First-principles data

crystal & symmetry & system & method & remark & electron affinity χ [eV] \\
\hline
La$_3$AuS$_6$ & P$\bar{1}$, no. 2 & (110) facet, slab thickness = 14.2 Å & r2SCAN meta-GGA & doubtful: the cells may differ in a second way, such as a distortion that only some of them made, so their differences needn't come from the stated change & 4.71 \\
ZrSnO$_4$ & I$\bar{4}$m2, no. 119 & (100) facet, slab thickness = 7.9 Å & r2SCAN+D3(BJ)-ATM & - & 3.84 \\
zinc metavanadate & Amm2, no. 38 & (110) facet, slab thickness = 5.6 Å & GGA-PBEsol & - & 5.67 \\
CoI$_3$ & C2/m, no. 12 & freestanding sheet, 3-layer & rVV10 & - & 4.89 \\
rhombohedral lanthanum cobalt manganite & - & (11$\bar{2}$0) facet, slab thickness = 10.9 Å & HSE06 hybrid DFT & - & 4.37 \\
Ba$_2$SnTe$_3$ & P$\bar{3}$m1, no. 164 & (11$\bar{2}$0) facet, slab thickness = 4.8 Å & r2SCAN meta-GGA & - & 2.21 \\
RbTlS & P3m1, no. 156 & (11$\bar{2}$0) facet, slab thickness = 6.4 Å & r2SCAN meta-GGA & - & 2.15 \\
HfMoO4 & I41/amd & (110) surface, 5.3 Å film & r2SCAN meta-GGA & - & 3.00 \\
B$_4$CO$_4$ & I$\bar{4}$, no. 82 & (110) facet, slab thickness = 12.1 Å & MVS & - & 2.38 \\
α-cristobalite germanium dioxide & P4$_1$2$_1$2, no. 92 & (101) facet, slab thickness = 8.2 Å & DFT-LDA & - & 5.21 \\
MgZnS2 & P3m1 & (11-20) surface, 3.9 Å film & GGA-PBEsol & - & 3.18 \\
monazite-type lead selenate & - & (001) facet, slab thickness = 10.5 Å & GGA-PBEsol & - & 4.19 \\